DFT results

* (100)-oriented monoclinic La2Sc5Zr3C2N8 surface (No. 8): DFT-r2SCAN specific surface energy 0.45 J m-2
* orthorhombic Ca2MgIr2 (No. 71): DFT-r2SCAN cell volume per atom 21.4 Å^3/atom
* triclinic Ca7BeMn8Te8O48 (No. 1): r2SCAN+U density 4.73 g/cm³, decomposition energy (negative if stable) 28 meV/atom
* (010)-oriented monoclinic Be2BPN4 surface (No. 14): DFT-r2SCAN specific surface energy 1.23 J m-2
* rhombohedral Zn2InTaO6 (No. 146): DFT-r2SCAN bulk elastic modulus 164 GPa
* (11-23)-oriented rhombohedral Sr7Nb2O12 surface (No. 155): DFT-r2SCAN (remark: may be polar) specific surface energy 1.02 J m-2
* tetragonal ThAl4C4 (No. 87): DFT-r2SCAN density 5.73 g/cm³, decomposition energy (negative if stable) -29 meV/atom, E_coh 5.98 eV atom⁻¹
* monoclinic Ti47CuGe48 (No. 6): DFT-r2SCAN net magnetic moment μ 0.00 μB per atom